Calculated properties

compound; symmetry; functional; DOS within ~0.2 eV of EF [states/eV per atom]
SrPd3Au2; P6/mmm; SCAN; 0.550
Cu3Nb2; I4/mmm, no. 139; v2-sregTM; 0.652